First-principles data

At the DFT-PBEsol level, the (001) face of IrSbAs [P21/c, No. 14] (film 14.7 angstroms in thickness) shows a γ_surf of 1.31 J m⁻².
According to DFT-HSE06, Sn substituting for Sb (site 2 of 4) in In4AlAsSb4 [Imm2] (1 in 12) has a substitution energy E_sub of 1.17 eV.
At the HISS level, the (10-10) face of ScCuIn [P-62m, No. 189] (film 19.0 angstroms in thickness) (remark: doubtful) shows a N(E) within ~0.2 eV of EF of 0.319 states/eV per atom.
According to DFT-HSE06, the (11-20) face of Cs2K2CdP2 [R-3m, No. 166] (film 8.6 angstroms in thickness) has an ionization potential (IP) of 2.89 eV.
According to rev-vdW-DF2, ZrPd2Sb [P63/mmc, No. 194] has a N(E) within ~0.4 eV of EF of 0.559 states/eV per atom.
According to DFT-PBEsol, a neutral Ta vacancy in Ti3Ta2NbRu6 [I4/mmm] (24-atom cell, from the pure elements) has a formation energy of 1.69 eV.
At the DFT-r2SCAN level, SnGe5Se3Te3 [Cm] shows a unit cell dimension a of 14.93 Å, a unit-cell edge length b of 4.109 Å and a lattice constant c of 12.15 Å.
According to DFT-HSE06, the (10-11) face of μ-Ta6Co7 (film 8.2 angstroms in thickness) has a N(E) within ~0.2 eV of EF of 0.663 states/eV per atom.
According to DFT-r2SCAN, aluminum substituting for iron in Fe2PtNi [I4/mmm, No. 139] (substituted fraction x = 1/16) (remark: doubtful) has a total spin magnetic moment of the cell of 53.1 Bohr magnetons.
According to DFT-r2SCAN, Sr2AlTe4 [P21/m, No. 11] has a crystallographic density Dx of 4.944 g cm⁻³, a mean nearest-neighbour (NN) spacing of 2.822 Å, a unit cell dimension a of 8.004 Å, a unit-cell edge length b of 6.665 Å, a lattice constant c of 9.390 Å and a conventional-cell β of 107.1 °.
At the DFT-r2SCAN level, scandium substituting for zirconium in a sheet of Hf2ZrS4Se2 (substituted fraction x = 1/4) (remark: doubtful) shows a vacuum work function of 6.74 eV.
According to DFT-PBEsol, a (11-20) slab of KZnP (around 8 angstroms thick, outermost potassium swapped out for cesium) has an electron affinity (EA) of 1.79 eV.
At the DFT-r2SCAN level, B substituting for Si (site 2 of 2) in Ge4Si [Cm] (1 in 6) shows a unit cell dimension a of 13.07 Å, a unit-cell edge length b of 3.928 Å, a lattice constant c of 9.639 Å, an average nearest-neighbor distance at the 4-coordinate dopant site of 2.133 Å and an atomic volume change ΔΩ/Ω0 of -2.816 %.
According to r2SCAN+SOC, silicon substituting for carbon in Ti3AuC [Cmcm, No. 63] (substituted fraction x = 1/6) (remark: doubtful: it includes the strain energy of another functional's geometry) has a substitution energy E_sub of 3.02 eV.
At the DFT-HSE06 level, a (11-20) slab of ZnAlPS (approximately 13 Å thick, indexed in the ordered unit cell, with N on the outermost P sites) shows a computed band gap Eg of 2.76 eV.
According to DFT-HSE06, Cs2AuCuSeS [P1, No. 1] has a K0 of 14 GPa.
According to DFT-PBEsol, CaPdAuAg [I-4m2, No. 119] has a softest optical mode frequency at q = 0 (negative if unstable) of 99.92 cm^-1.
According to DFT-PBEsol, Mn2CoRh5Al8 [I4/mmm] has an average volume per atom of 12.7 Å³/atom.
According to DFT-HSE06, YZrSe3 [P21/m] (remark: doubtful: it includes the strain energy of another functional's geometry) has an enthalpy of formation of -1.75 eV per atom.
According to DFT-PBEsol, CrIr5 [P-62m, No. 189] (remark: without LO-TO splitting) has a maximum zone-center phonon frequency (no LO-TO splitting) of 246 cm^-1.
At the DFT-HSE06 level, tantalum substituting for niobium in Sr2NbN3 [C2/c, No. 15] (substituted fraction x = 1/4) shows a computed widest DOS gap near the Fermi level EF of 3.442 eV and a computed electronic gap between occupied and empty levels of 3.442 eV.
According to DFT-HSE06, the (100) surface of Cu2GeS3 [Imm2] (7.5 Å film) has an electron affinity (EA) of 4.85 eV.
According to DFT-r2SCAN, a neutral vacancy on the aluminum sublattice (8-fold site) in Ni3Cu3Al2 [R3m, No. 160] (32-site supercell) has an average outward relaxation of the first-neighbor shell around the defect of -0.272 Å and a greatest distance moved by any host atom of 2.245 Å.
At the DFT-r2SCAN level, the (010) face of CoAl2Si2 [C2/m, No. 12] (film 5.5 angstroms in thickness) shows a computed band gap Eg of 0.00 eV.
According to DFT-HSE06, the (100) surface of BaPt2Zn4 [P42/mnm] (7.9 Å film) has a vacuum work function of 3.76 eV.
At the MS0 level, hydrogen substituting for oxygen in La3BiO [R-3m, No. 166] (substituted fraction x = 1/9) (remark: doubtful: it includes the strain energy of another functional's geometry) shows a substitution energy E_sub of 5.04 eV.
At the DFT-PBEsol level, arsenic substituting for oxygen (site 4 of 4) in La3InO6 [Cmc21, No. 36] (substituted fraction x = 1/24) shows a total spin magnetic moment of the cell of 1 Bohr magnetons and a largest on-site spin moment of 0.412 Bohr magnetons.
According to DFT-PBEsol, ordered Sc0.5In0.5N [P3m1, No. 156] has a K0 of 128 GPa.
At the r2SCAN+D3(BJ) level, an ultrathin sheet of BiIn3Te6 [P21/m, No. 11] (1 monolayer) shows an ionization potential (IP) of 4.58 eV.
At the rVV10 level, a sheet of plumboselite (Pb3SeO5) [Cmc21] (2 layers) shows an electron affinity (EA) of 2.78 eV.
At the DFT-HSE06 level, the (11-20) surface of HgInPSe [R3m] (6.3 Å film) shows an ionization potential (IP) of 5.80 eV.
At the DFT (LDA) level, phosphorus substituting for oxygen (4-fold site) in orthorhombic lanthanum indate [Pnma, No. 62] (substituted fraction x = 1/24) (remark: doubtful) shows a computed widest DOS gap near the Fermi level EF of 1.332 eV.